Calculated properties

gas-phase ion-pair formation e⁻ + MoCl2(PMe3) → MoCl(PMe3)⁺ + Cl⁻ + e⁻ / PBE0-D3(BJ)//ωB97X-D3(BJ) (remark: not checked against measurements) / 0 K thermochemical limit for the reaction: 6.93 eV
ferroelectric orthorhombic phase of HfO2 with 50% Zr on cation sites, the dopants filling neighbouring cation layers perpendicular to [010] one after another, stress-free conditions, Hf16Zr16O64 computational cell, concerted polarization reversal of the whole cell via the tetragonal state / DFT (PBEsol) (remark: the same calculation in r2SCAN+rVV10 missed its lab check; real films switch at far lower fields) / intrinsic Ec from the steepest slope of the path (forward): 14.4 MV/cm / homogeneous-switching coercive field from the path's steepest slope, backward: 14.4 MV/cm